Calculated properties

1. rhombohedral Co1 Ni1 Si3 Ta1 (R3m), (11-20)-oriented surface, t_film = 9.6 Å: SOGGA (remark: doubtful: it includes the strain energy of another functional's geometry) surface energy 2.30 J/m²